Calculated properties

atomic Mo adlayer on Si-terminated hexagonal MoSi2(10-11), simulation cell of 1.07 nm² in the surface plane; RPBE//rev-vdW-DF2 (remark: not checked against measurements; the surface itself rearranges; at best metastable in rev-vdW-DF2; may be far too high, as forms that rebuild the surface were set aside); average formation energy per adsorbed species at 19.7 per square nanometre, referred to solid molybdenum 0.57 eV
adsorbed OH layer on the Si-terminated (021) surface of C49-phase TiSi2 (lattice constants a < c < b), simulation cell of 1.36 nm² in the surface plane; rev-vdW-DF2 (remark: not checked against measurements); E_f per adsorbate at 0.7 nm⁻² (average, referenced to H2O(g) and H2(g)) -1.34 eV; E_f per adsorbate at 2.2 nm⁻² (average, referenced to H2O(g) and H2(g)) -1.30 eV; E_f per adsorbate at 3.7 nm⁻² (average, referenced to H2O(g) and H2(g)) -1.25 eV; E_f per adsorbate at 5.9 nm⁻² (average, referenced to H2O(g) and H2(g)) -1.19 eV; E_f per adsorbate at 7.4 nm⁻² (average, referenced to H2O(g) and H2(g)) -1.17 eV
adlayer of acac on Si-terminated NiSi2(111), 1.54 nm² cell, acac: acetylacetonate; RPBE//rev-vdW-DF2 (remark: not checked against measurements); average formation energy per adsorbate at a coverage of 0.7 nm⁻², relative to gas-phase CH4, H2O and H2 5.87 eV; average formation energy per adsorbate at a coverage of 1.3 nm⁻², relative to gas-phase CH4, H2O and H2 5.92 eV; average formation energy per adsorbate at a coverage of 2.0 nm⁻², relative to gas-phase CH4, H2O and H2 5.97 eV; average formation energy per adsorbate at a coverage of 2.6 nm⁻², relative to gas-phase CH4, H2O and H2 6.10 eV; average formation energy per adsorbate at a coverage of 4.6 nm⁻², relative to gas-phase CH4, H2O and H2 6.68 eV; average formation energy per adsorbate at a coverage of 5.2 nm⁻², relative to gas-phase CH4, H2O and H2 7.11 eV
an adlayer of atomic Al on Ru(0001), 1.02 nm² cell; rev-vdW-DF2 (remark: not checked against measurements); average formation energy per adsorbed species at 1.0 per square nanometre, referred to solid aluminum -0.83 eV; average formation energy per adsorbed species at 9.8 per square nanometre, referred to solid aluminum -1.15 eV; average formation energy per adsorbed species at 11.8 per square nanometre, referred to solid aluminum -1.15 eV; average formation energy per adsorbed species at 13.8 per square nanometre, referred to solid aluminum -1.09 eV; average formation energy per adsorbed species at 15.7 per square nanometre, referred to solid aluminum -0.99 eV
layer of B adatoms on the (111) surface of Ni, simulation cell of 0.85 nm² in the surface plane; RPBE//rev-vdW-DF2 (remark: not checked against measurements; the surface itself rearranges; lies above a mixture of thinner and denser layers in rev-vdW-DF2); E_f per adsorbate at 4.7 nm⁻² (average, referenced to BH3(g) and H2(g)) -1.06 eV
adlayer of atomic Br on Al-terminated γ-TiAl(110), simulation cell of 1.37 nm² in the surface plane; r2SCAN+rVV10//rev-vdW-DF2 (remark: not checked against measurements; the slab's lower magnetic state isn't used); average formation energy per adsorbate at a coverage of 0.7 nm⁻², relative to gas-phase Br2 -1.99 eV; average formation energy per adsorbate at a coverage of 2.9 nm⁻², relative to gas-phase Br2 -2.01 eV
an adlayer of atomic N on Al/Ni-terminated NiAl(110), 0.94 nm² cell; rev-vdW-DF2 (remark: not checked against measurements); average formation energy per adsorbate at a coverage of 1.1 nm⁻², relative to gas-phase N2 -0.42 eV
adlayer of NH2 on the Al termination of Al3Ta(110), simulation cell of 1.4 nm² in the surface plane; RPBE//rev-vdW-DF2 (remark: not checked against measurements; the surface itself rearranges; at best metastable in rev-vdW-DF2; may be far too high, as forms that rebuild the surface were set aside); E_f per adsorbate at 15.8 nm⁻² (average, referenced to NH3(g) and H2(g)) 0.28 eV